DFT results

According to DD-PBE0 on HSE06 geometries, the Pd–H complex (Pd_Si–H_i) in silicon-I (charge 0, spin 1/2, about C1 symmetry, nucleus: Si with 1 H at 1.70 Å, 3 Si at 2.32 to 2.37 Å and 1 Pd at 2.44 Å, 4.04 Å from the atom with the most spin) has a spin density integrated over the atom's Voronoi cell of 0.080 electrons.